Calculated properties

gaseous Hf(NCO), name: (isocyanato)hafnium; binary-encounter-Bethe (BEB) theory on G0W0 levels//ωB97X-D3(BJ) (remark: not checked against measurements); total electron-impact ionization cross section at 8 eV: 0.566 Å²; total electron-impact ionization cross section at 10 eV: 1.79 Å²; total electron-impact ionization cross section at 12 eV: 2.89 Å²; total electron-impact ionization cross section at 15 eV: 4.42 Å²; total electron-impact ionization cross section at 20 eV: 6.55 Å²; total electron-impact ionization cross section at 30 eV: 9.07 Å²